Calculated properties

rev-vdW-DF2 run on single Ru adatom on graphene under 3% of biaxial tension (remark: the same calculation in r2SCAN+rVV10 missed its lab check on barriers) finished: activation energy for adatom hopping along the easiest direction = 0.722 eV
r2SCAN+rVV10 run on single Al atom adsorbed on Co(0001) (remark: this method missed its lab check on barriers) finished: activation energy for adatom hopping along the easiest direction = 0.152 eV
DFT-PBEsol run on a single Ru adatom on two layers of pseudomorphic Co on Cu(100) (remark: not checked against measurements; the added element's arrangement is assumed) finished: activation energy for adatom hopping along the easiest direction = 0.929 eV, exchange diffusion barrier with a surface atom = 0.850 eV
DFT-PBEsol run on a single Cu adatom on Ru(0001) with Cr in a quarter of its top layer (remark: not checked against measurements; the added element's arrangement is assumed) finished: activation energy for adatom hopping along the easiest direction = 0.151 eV
r2SCAN+rVV10 run on single silver adatom on one pseudomorphic layer of Ag on Mo(110) (remark: not checked against measurements; the clean slab's structure differs between functionals; the added element's arrangement is assumed) finished: activation energy for adatom hopping along the easiest direction = 0.219 eV
r2SCAN+rVV10 run on a single Ag adatom on Si(100)-(2×1), with one Cl on each dimer atom (remark: this method missed its lab check on barriers; may depend on the cell and k-mesh) finished: activation energy for adatom hopping along the easiest direction = 0.240 eV, adatom migration barrier for hopping in the second most favorable direction = 0.665 eV
RPBE run on one Cu adatom on 0.25 ML Cl/Rh(111) (remark: not checked against measurements; the adatom is metastable, as it's lower once it enters or rearranges the surface; it may sink or react before it hops; the added element's arrangement is assumed) finished: activation energy for adatom hopping along the easiest direction = 0.492 eV
DFT-PBEsol run on single C atom adsorbed on Ir(111) (remark: the same calculation in r2SCAN+rVV10 missed its lab check on barriers) finished: activation energy for adatom hopping along the easiest direction = 0.793 eV
DFT-PBEsol run on single W adatom on W(110) with a 3:1 W:Ti mixed surface layer (remark: not checked against measurements; the added element's arrangement is assumed) finished: activation energy for adatom hopping along the easiest direction = 1.573 eV
DFT-PBEsol run on a single Mo adatom on Ta(110) with Pd in a quarter of its top layer (remark: not checked against measurements; the added element's arrangement is assumed) finished: activation energy for adatom hopping along the easiest direction = 1.143 eV, exchange diffusion barrier with a surface atom = 1.068 eV
DFT-PBEsol run on single Ru atom adsorbed on Ag(111) (remark: the same calculation in r2SCAN+rVV10 missed its lab check on barriers) finished: activation energy for adatom hopping along the easiest direction = 0.034 eV
r2SCAN+rVV10 run on one Rh atom adsorbed on O-covered TiN(111) (1 ML O at the positions of the next N plane) (remark: this method missed its lab check on barriers; an idealized termination) finished: activation energy for adatom hopping along the easiest direction = 0.223 eV
r2SCAN+rVV10 run on one tungsten atom adsorbed on a 1T-phase HfS2 monolayer (remark: this method missed its lab check on barriers) finished: activation energy for adatom hopping along the easiest direction = 1.186 eV
rev-vdW-DF2 run on single H adatom on monolayer MoS2 (remark: the same calculation in r2SCAN+rVV10 missed its lab check on barriers) finished: activation energy for adatom hopping along the easiest direction = 0.322 eV